Q: What does r²SCAN give for beryllium interstitial in amorphous W₃₉Si₂₃N₃₈ (relaxed from the largest voids, mean over sites) (remark: not checked against measurements; a learned potential made the glass; the glass settled further at some sites)?
A: The E_sol vs. bulk Be is -0.77 eV.

Q: What does r²SCAN give for an Y atom inserted into amorphous SiBCN containing 8% H (charge +3, Fermi level at mid-gap, mean over cells' lowest sites) (remark: not checked against measurements; the glass is a bond-switching model; the guest binds to a flaw of the glass in some cells; the glass settled further in some cells)?
A: The E_sol vs. bulk Y is -1.17 eV and the solution energy (atomic Y reference) is -5.28 eV.

Task: estimate the RPBE on r2SCAN geometries result for zinc interstitial in amorphous Ni₅₅W₄₅ (relaxed from the largest voids, mean over sites) (remark: not checked against measurements; a learned potential made the glass).
Answer: E_sol vs. bulk Zn 0.04 eV

Q: What does optB86b-vdW on r2SCAN geometries give for Ru incorporated on the Ti sublattice (RuTi) in titanium disilicide in Cmcm (remark: not checked against measurements)?
A: The solution energy of Ru relative to bulk Ru and bulk Ti is 2.00 eV.

Task: estimate the HSE06 on r2SCAN geometries result for sodium interstitial in amorphous Sc₂O₃ (charge +1, Fermi level at mid-gap, mean over cells' lowest sites) (remark: not checked against measurements; a learned potential made the glass).
Answer: solution energy (atomic Na reference) -2.04 eV

Task: estimate the RPBE on rescaled r2SCAN geometries result for bromine trapped by the iridium vacancy in iridium monosilicide in Pnma (Br next to 6 Si and 1 Ir, including the vacancy's formation, Br taken from HBr with release of H2, removed Ir referred to the pure element) (remark: not checked against measurements).
Answer: solution energy without ZPE correction 4.74 eV and solution energy including r2SCAN zero-point energy 4.75 eV

Q: What does PBEsol on r2SCAN geometries give for tin interstitial in amorphous LaAlO₃ (charge +2, Fermi level at mid-gap, mean over cells' lowest sites) (remark: not checked against measurements; a learned potential made the glass)?
A: The E_sol vs. bulk Sn is 0.67 eV and the solution energy (atomic Sn reference) is -2.89 eV.

Task: estimate the r2SCAN+rVV10 on r2SCAN geometries result for cobalt interstitial in amorphous SrTiO₃ (charge 0, mean over cells' lowest sites) (remark: not checked against measurements; a learned potential made the glass).
Answer: E_sol vs. bulk Co 1.93 eV and solution energy (atomic Co reference) -2.96 eV

Task: estimate the PBEsol on r2SCAN geometries result for a Rh interstitial defect (Rhᵢ) in molybdenum hemicarbide in Pbcn (remark: not checked against measurements).
Answer: Rh defect formation energy (reference: elemental bulk Rh) 4.99 eV

Q: What does r²SCAN give for Ta incorporated on the Al sublattice (TaAl) in OsAl in Pm-3m (rich limits set by the pure elements or spontaneous vacancies, ignoring other compounds) (remark: not checked against measurements)?
A: The Ta impurity formation energy in the Os-rich limit, referenced to bulk Ta is -1.66 eV and the Ta impurity formation energy in the Al-rich limit, referenced to bulk Ta is -0.78 eV.

Q: What does rev-vdW-DF2 on r2SCAN+rVV10 geometries give for one Ne atom in amorphous Zr2Al2O7 (at one cell's lowest site, centred 2.55 Å from the nearest atom of the undisturbed glass, closest contact Ne to O 2.61 Å) (remark: not checked against measurements; a learned potential made the glass)?
A: The incorporation energy relative to the isolated gas species (negative if bound) is 0.42 eV.

Q: What does RPBE on rescaled r2SCAN geometries give for phosphorus trapped by the platinum vacancy in platinum dialuminide in Fm-3m (P next to 8 Al, including the vacancy's formation, P taken from P2 gas, removed Pt referred to the pure element) (remark: not checked against measurements)?
A: The solution energy without ZPE correction is 0.57 eV and the solution energy including r2SCAN zero-point energy is 0.59 eV.

Q: What does optB86b-vdW on r2SCAN geometries give for Ga incorporated on the Nb sublattice (GaNb) in niobium subnitride in P-31m (remark: not checked against measurements)?
A: The solution energy of Ga relative to bulk Ga and bulk Nb is 2.28 eV.

Q: What does optB86b-vdW on r2SCAN geometries give for Hf on Ta's site in Ta2N in P-31m (remark: not checked against measurements)?
A: The solution energy of Hf relative to bulk Hf and bulk Ta is -0.65 eV.

Task: estimate the RPBE on r2SCAN geometries result for a substitutional Rh atom (RhCu) in copper in Fm-3m (remark: not checked against measurements).
Answer: Rh defect formation energy (reference: elemental bulk Rh) 0.00 eV

Task: estimate the RPBE on r2SCAN geometries result for Sb incorporated on the N sublattice (SbN) in tantalum(III) nitride in P-6m2 (rich limits set by the pure elements or spontaneous vacancies, ignoring other compounds) (remark: not checked against measurements).
Answer: Sb impurity formation energy in the Ta-rich limit, referenced to bulk Sb 8.28 eV and Sb impurity formation energy in the N-rich limit, referenced to bulk Sb 10.17 eV